optPBE-vdW predicts that SrNiCuSi [R3m] has a density of electronic states g(E) within roughly 0.2 eV on either side of the Fermi level of 0.467 states/eV per atom and a ⟨v_F⟩ of 5.480 10⁵ m/s.
LDA gives the (10-10) surface of K2NbCl6 [P-3m1] (11.9 Å film) a calculated E_gap of 0.00 eV.
r2SCAN predicts that the (1 1 0) surface of Hf5Ru4Ni [P4/mmm] (d_slab = 9.0 Å) (remark: doubtful: the cells may differ in a second way, such as a distortion that only some of them made, so their differences needn't come from the stated change) has a surface formation energy of 2.27 J/m^2.
r2SCAN gives the (1 1 0) surface of AcSCl [F-43m] (d_slab = 7.4 Å) an E_vac − E_CBM of 1.44 eV.
PBEsol predicts that substitutional Cu on the Mn site (Cu_Mn) in MoMnFeAl [P4mm] (substituted fraction x = 1/8) has a substitutional energy of 0.71 eV.
r²SCAN+D3(BJ) gives a nanosheet of Hf2S2SeTe [Pm] (1-layer) a cleavage energy of 0.31 J/m^2.
r²SCAN+SOC predicts that a neutral Y interstitial in Y2Au3AgGa4 [P-4m2] (30-atom cell, from the pure elements) (remark: doubtful: it includes the strain energy of another functional's geometry) has an E_form of 1.93 eV.
r²SCAN+SOC gives Ba substituting for Th in ThRh4B4 [P42/nmc] (1 in 4) a density of electronic states g(E) within roughly 0.4 eV on either side of the Fermi level of 0.415 states/eV per atom.